First-principles data

AsGa, vacancy-mediated Be diffusion on the Ga sublattice, q=-4 | r²SCAN (remark: The guest and the vacancy have formal charges of one sign, so they may repel, and be kept together only by the definition) | ΔE_m for 3D migration: 2.07 eV | highest solute-jump saddle-point energy E_sp: 2.07 eV
AlNb2Zn3(10-11) (R-3m), top layer Nb, then Zn and, on the other side, top layer Zn2Al, then Nb | r²SCAN | surface energy averaged over both terminations: 2.09 J/m^2 | average isotropic surface stress (positive = tensile): 2.0 N/m